crystal  symmetry  system  functional  remark  result
Al$_{3}$Sc  #221  off-center substitutional Ni at the Sc site  DFT (PBEsol)  not checked against measurements  relative formation energy of Ni (most stable site = 0) under extreme Al-rich conditions, at which a native defect forms at no energy cost 0.00 eV; relative formation energy of Ni (most stable site = 0) under extreme Sc-rich conditions, at which a native defect forms at no energy cost 3.00 eV; ΔE$_{f}$ relative to the most stable Ni site (midpoint chemical potentials) 1.31 eV
Ru$_{2}$Al$_{3}$  #139  Ni on the Al site, aluminum site at Wyckoff position 4e  RPBE  not checked against measurements; it's magnetic in only some functionals  relative formation energy of Ni (most stable site = 0) under extreme Ru-rich conditions, at which a native defect forms at no energy cost 0.00 eV; relative formation energy of Ni (most stable site = 0) under extreme Al-rich conditions, at which a native defect forms at no energy cost 2.61 eV; ΔE$_{f}$ relative to the most stable Ni site (midpoint chemical potentials) 0.87 eV
RhSi  #62  Ni on the Rh site  r2SCAN meta-GGA  not checked against measurements  relative formation energy of Ni (most stable site = 0) under extreme Rh-rich conditions, at which a native defect forms at no energy cost 1.50 eV; relative formation energy of Ni (most stable site = 0) under extreme Si-rich conditions, at which a native defect forms at no energy cost 0.00 eV; ΔE$_{f}$ relative to the most stable Ni site (midpoint chemical potentials) 0.00 eV
TaSi2  P6222  Ni on Si's site  DFT (PBEsol)  not checked against measurements  relative formation energy of Ni (most stable site = 0) under extreme Ta-rich conditions, at which a native defect forms at no energy cost 0.00 eV; relative formation energy of Ni (most stable site = 0) under extreme Si-rich conditions, at which a native defect forms at no energy cost 2.46 eV; ΔE$_{f}$ relative to the most stable Ni site (midpoint chemical potentials) 0.00 eV